Calculated properties

Crystal	Functional	Remark	Barrier height from the adsorbed reactant to the transition state [eV]
the reaction cyclo[CH(SiI)CHCHCHCH]* → cyclo[CH(Si)CHCHCHCH]* + I* on Sc/Si-terminated ScSi(010) (axes c < a < b)	rev-vdW-DF2	this method missed its lab check	0.08